Calculations on Pt_i in 4H-SiC [P63mc] (4H polytype, charge -1, spin 1/2, about C1 symmetry, nucleus: Pt with 3 C at 2.01 to 2.30 Å and 5 Si at 2.13 to 2.60 Å, part of the defect, 2.13 Å from the atom with the most spin) with PBEsol on HSE06 geometries yield a net unpaired spin inside the atomic Voronoi polyhedron of 0.006 electrons.

With HSE06 on r²SCAN geometries, we obtain for Sn-doped BP (F-43m, 3.12% of B sites substituted, 1.3×10²¹ cm⁻³) (periodic array of neutral dopants, at the undoped r2SCAN lattice, no spin-orbit coupling) (remark: not checked against measurements) a free electrons per dopant of 1 and a calculated E_g (undoped host) of 1.961 eV.